Calculated properties

* K₂P₃ (space group No. 70), V(P)⁰ (site 1 of 2), 40-atom simulation cell: HSE06 hybrid DFT calculated electronic gap between occupied and empty levels 0.863 eV, net magnetic moment of the simulation cell (spin only) 1 Bohr magnetons, largest on-site spin moment 0.138 Bohr magnetons
* ordered In₀.₅Ga₀.₅P (space group No. 160), V(P)⁰ (site 7 of 8), 48 atoms per supercell, pure elements as reference: HSE06 hybrid DFT (remark: doubtful: it includes the strain energy of another functional's geometry) defect formation enthalpy ΔHf 3.6 eV
* LaCo2BP (space group I4mm), neutral La vacancy, 25-atom cell, from the pure elements: r2SCAN+rVV10 defect formation enthalpy ΔHf 3.8 eV
* NbYN₂O (space group No. 26): rMGGAC calculated band gap 2.7 eV
* Ti4PdZn (space group P4/mmm): WC DOS near EF (about ±0.4 eV) 0.779 states/eV per atom
* MoNbN (space group No. 156), V(Nb)⁰, 27-atom simulation cell: DFT (PBEsol) DOS near EF (about ±0.4 eV) 0.487 states/eV per atom
* Al₂Ag₃Au₃ (space group No. 189): HSE06 hybrid DFT DOS near EF (about ±0.4 eV) 0.184 states/eV per atom
* ZnHfN2 (space group P3m1), (11-20) surface, 4.8 Å film: vdW-DF2 (remark: doubtful: it includes the strain energy of another functional's geometry) specific surface energy 1.6 J/m2
* AlGa₅PSb₅ (space group No. 1), P(Ga)⁰ (site 3 of 5), 24 atoms per supercell, pure elements as reference: DFT (PBEsol) defect formation enthalpy ΔHf 1.7 eV
* BiCuBaAs (space group No. 129): HSE06 hybrid DFT (remark: doubtful: it includes the strain energy of another functional's geometry) heat of formation -0.6 eV atom⁻¹
* Bi3TeS2 (space group P-3m1), C substituting for S (6-fold site), 1 in 12: rVV10 (remark: doubtful) substitution energy 4.9 eV
* ZnNbTi₂ (space group No. 139), (100) surface plane, 5.9 Å thick: LDA (VWN) DOS near EF (about ±0.2 eV) 1.435 states/eV per atom
* Ga₃ZnRh₄La₂ (space group No. 115): vdW-DF3-opt1 DOS near EF (about ±0.4 eV) 0.495 states/eV per atom
* Mg₇Ba₆ (space group No. 166): r2SCAN meta-GGA cell length a 6.814 angstrom, unit cell dimension c 37.95 angstrom
* Zr5Te4 (space group I4/m), Ta substituting for Zr (12-fold site), 4% Ta: r2SCAN meta-GGA DOS near EF (about ±0.4 eV) 0.592 states/eV per atom
* TaZr₂S₆, V(S)⁰ (next to 2 Ta and 1 Zr) in a sheet, 27-atom simulation cell: HSE06 hybrid DFT work function 5.3 eV
* ZnHf₂C (space group No. 63), (001) surface plane, 4.5 Å thick: vdW-DF3-opt1 (remark: doubtful: it includes the strain energy of another functional's geometry) specific surface energy 1.9 J/m2
* VRb₂Se₅ (space group No. 5): r2SCAN meta-GGA (remark: not the ground state) cell length a 15.33 angstrom, unit-cell edge length b 7.016 angstrom, unit cell dimension c 5.182 angstrom, mass density 3.844 g/cm³, mean distance to the closest neighbouring atom 2.635 angstrom, interaxial angle β in the conventional cell 107.0 °
* CuMoO₄ (copper(II) molybdate) (space group No. 63), V(Mo)⁰, 36-atom simulation cell: DFT (PBEsol) (remark: doubtful: the cell isn't fully relaxed) calculated maximum gap around the Fermi energy 0.276 eV, calculated electronic gap between occupied and empty levels 0.000 eV
* Co₆FeHf₂ (space group No. 12): MACE-MPA-0 (machine-learned potential) heat of formation -0.2 eV atom⁻¹
* Al₄Cu₂Co, thin (100)-oriented layer, around 12 Å in thickness, indices relative to the ordered structure's axes, outermost Al exchanged for Mg: r2SCAN meta-GGA DOS near EF (about ±0.2 eV) 0.510 states/eV per atom
* Al₃AgAu₄Ca₂ (space group No. 115), V(Au)⁰ (site 1 of 3), 30-atom simulation cell: r2SCAN+rVV10 DOS near EF (about ±0.4 eV) 0.397 states/eV per atom
* HfSn2S4Se2 (space group C2/m), sheet, 1 layer: DFT-LDA calculated band gap 0.3 eV
* CuCaAs (space group No. 187), (11-20) surface plane, 8.1 Å thick: DFT-LDA (remark: doubtful: it includes the strain energy of another functional's geometry) specific surface energy 1.2 J/m2
* TaPt2 (space group Pnma), (001) surface, 12.8 Å film: r2SCAN meta-GGA DOS near EF (about ±0.2 eV) 0.471 states/eV per atom
* Mg₂Ba₂SiGe (space group No. 26): MACE-MPA-0 (machine-learned potential) Hill-averaged shear modulus GH 17.75 GPa, modulus of elasticity (Hill average) 45.53 GPa, ω_max(Γ) of the simulation cell 238.2 cm-1, BaMgSi–BaMgGe mixing energy (Pnma endmembers as reference) -0.985 meV atom⁻¹, Poisson's ratio νH in the Hill approximation 0.282, polycrystalline P-wave velocity 3.777 km s⁻¹
* ordered Hf₀.₅Ti₀.₅B₂ (space group No. 119): SevenNet-0+D3(BJ) (machine-learned potential) Hill-averaged shear modulus GH 138.0 GPa, modulus of elasticity (Hill average) 353.7 GPa, single-crystal elastic constant C11 426.0 GPa, single-crystal elastic constant C12 181.2 GPa, single-crystal elastic constant C13 176.6 GPa, single-crystal elastic constant C33 521.6 GPa
* Rh₂Ti₃Zr₃Hf₄ (space group No. 166): WC DOS near EF (about ±0.4 eV) 1.167 states/eV per atom
* ZnRh₂Ba (space group No. 166), (11-20) surface plane, 11.1 Å thick: MACE-MPA-0 (machine-learned potential) specific surface energy 0.9 J/m2
* Sr5S4Se (space group C2/m): r2SCAN+D3(BJ)-ATM heat of formation -2.5 eV atom⁻¹
* Rb₂TeN₂ (space group No. 15): SOGGA calculated maximum gap around the Fermi energy 1.604 eV, calculated electronic gap between occupied and empty levels 1.604 eV
* PtSSe, Te(Se) (site 3 of 4) in a sheet, site fraction 1/12: HISS calculated maximum gap around the Fermi energy 2.319 eV, calculated electronic gap between occupied and empty levels 2.319 eV